Calculated properties

formula  symmetry  case  functional  remark  C_Q(⁹³Nb) [MHz]
monoclinic hafnium oxide  P21/c  complex of an In atom occupying a Hf lattice site and a Nb atom occupying a Hf lattice site, charge -1, spin 1/2, about C1 symmetry, nucleus: Nb with 7 O at 1.94 to 2.27 Å, part of the defect and with the most spin  r2SCAN on HSE06 geometries  not checked against measurements  115